Q: What does PET-MAD-S 1.6 (machine-learned potential) give for In3Al2N4As [Imm2] (+0.8% biaxial strain in the (001) plane)?
A: The energy relative to the unstrained cell is 0.903 meV/atom and the mean in-plane stress, positive in tension is 1.170 GPa.

Task: estimate the HSE06+BSE result for N (elemental nitrogen) [C222_1, orthorhombic] (at p = 0.5 GPa).
Answer: median energy of the optical transitions 11.98 eV